{"compound": "orthorhombic Au₇AgCuSn₃", "space_group": "Imm2, No. 44", "method": "DFT-r2SCAN", "formation enthalpy [eV atom⁻¹]": 0.02}
{"compound": "trigonal SnCd₃STe₃", "space_group": "P3m1, No. 156", "system": "-1.6% biaxial strain in the (11-20) plane", "method": "DFT-PBEsol", "strain energy per atom [meV atom⁻¹]": 2.489, "mean in-plane stress σ∥ (positive = tensile) [GPa]": -0.710}
{"compound": "rhombohedral Ti₂Se₃", "space_group": "R3̄m, No. 166", "system": "+2% uniaxial strain along [11-20], other dimensions held", "method": "DFT-HSE06", "calculated band gap [eV]": 0.00}
{"compound": "tetragonal Ca₅In₄Al", "space_group": "P4/mmm, No. 123", "method": "DFT-PBEsol", "second-order elastic constant C33 [GPa]": 50.93, "second-order elastic constant C44 [GPa]": 42.38, "ν (Hill average)": 0.249}
{"compound": "tetragonal CaMgNiGa₂", "space_group": "P4/mmm, No. 123", "method": "PET-OMat-S (machine-learned potential)", "lowest q = 0 optical phonon frequency ν_opt (minus sign if imaginary) [cm-1]": -27.15}
{"compound": "cubic Hf₃AuN", "space_group": "Pm3̄m, No. 221", "system": "+2% biaxial strain in the (110) plane", "method": "PET-OMat-S (machine-learned potential)", "strain energy per atom [meV atom⁻¹]": 11.03, "mean in-plane stress σ∥ (positive = tensile) [GPa]": 5.080}
{"compound": "tetragonal Ru₄CoPtAl₆", "space_group": "P4/mmm, No. 123", "system": "+0.5% biaxial strain in the (001) plane", "method": "DFT-PBEsol", "volume [Å^3/atom]": 13.1}
{"compound": "InGaAsSb", "space_group": "P4/mmm", "system": "at 1 GPa", "method": "CHGNet 0.3.0 (machine-learned potential)", "volume [Å^3/atom]": 24.0}
{"compound": "triclinic SrC₂", "space_group": "P1̄, No. 2", "system": "on the lattice of CaC2", "method": "DFT-PBEsol", "static εr": 8.5}
{"compound": "SbIn3S4Te2", "space_group": "Cm", "method": "DFT-HSE06", "calculated lowest direct bandgap [eV]": 2.326}
{"compound": "triclinic C₄H₂₄Cl₂N₈NiO₈S₄", "space_group": "P1̄, No. 2", "method": "DFT (LDA)", "remark": "doubtful: it includes the strain energy of another functional's geometry", "formation enthalpy [eV atom⁻¹]": -0.59}
{"compound": "Ca6NAsBi2", "space_group": "Fm-3m", "method": "DFT-r2SCAN", "volumetric mass density [g/cm^3]": 4.449, "⟨dNN⟩ [Å]": 2.705, "cell parameter a [Å]": 10.37, "average Ca-site bond length (first coordination sphere) [Å]": 2.420}
{"compound": "orthorhombic MnCo₅Tl₆", "space_group": "Cmmm, No. 65", "system": "+2% biaxial strain in the (001) plane", "method": "DFT-HSE06", "volume [Å^3/atom]": 20.5}
{"compound": "tetragonal FeRh₃Al₂", "space_group": "P4/mmm, No. 123", "method": "PET-OMat-S (machine-learned potential)", "remark": "without LO-TO splitting", "ω_max(Γ) [cm-1]": 362}
{"compound": "tetragonal WPd₄", "space_group": "I4/m, No. 87", "method": "DFT-PBEsol", "volume [Å^3/atom]": 14.5}
{"compound": "trigonal Mg₄HfSiO₈", "space_group": "P3m1, No. 156", "method": "DFT-r2SCAN", "volume [Å^3/atom]": 11.3}
{"compound": "monoclinic VF₄", "space_group": "P2₁/c, No. 14", "system": "spins alternating (001) planes", "method": "vdW-DF-cx", "net magnetization [μB per atom]": 0.00}
{"compound": "orthorhombic Rb₂SiSb₂", "space_group": "Ibam, No. 72", "system": "-0.5% biaxial strain in the (010) plane", "method": "DFT-HSE06", "cell parameter a [Å]": 7.635, "lattice parameter b [Å]": 14.71, "c [Å]": 6.998, "volumetric mass density [g/cm^3]": 3.741, "⟨dNN⟩ [Å]": 3.041, "shortest Si–neighbor distance in the first coordination shell [Å]": 2.600}
{"compound": "Mg2NiCd", "space_group": "Fm-3m", "system": "on the lattice of Mg2NiCu", "method": "SCAN", "net magnetization [μB per atom]": 0.00}
{"compound": "MgCr5S8", "space_group": "F-43m", "method": "r2SCAN-L", "average DOS within approximately ±0.4 eV of the Fermi level [states/eV per atom]": 0.297, "spin polarization ratio near the Fermi energy [%]": 99.89, "largest on-site spin moment [μ_B]": 3.551}
{"compound": "rhombohedral Nb₂CuAl₃", "space_group": "R3̄m, No. 166", "method": "N12", "G_Hill [GPa]": 149.5, "isotropic Young's modulus in the Voigt–Reuss–Hill (VRH) scheme [GPa]": 343.6, "second-order elastic constant C11 [GPa]": 354.8, "second-order elastic constant C12 [GPa]": 43.25, "second-order elastic constant C13 [GPa]": 75.10, "second-order elastic constant C33 [GPa]": 374.8}
{"compound": "orthorhombic GeSi₅", "space_group": "C222, No. 21", "system": "-1.5% biaxial strain in the (001) plane", "method": "GW (G0W0@HSE06)", "calculated lowest direct bandgap [eV]": 1.149}
{"compound": "tetragonal CrPt₂Cu", "space_group": "P4/mmm, No. 123", "method": "DFT (LDA)", "remark": "doubtful: it includes the strain energy of another functional's geometry", "formation enthalpy [eV atom⁻¹]": -0.18}
{"compound": "monoclinic PtAuO₂", "space_group": "P2/m, No. 10", "system": "-3% uniaxial strain along [001]", "method": "DFT-HSE06", "calculated band gap [eV]": 0.00}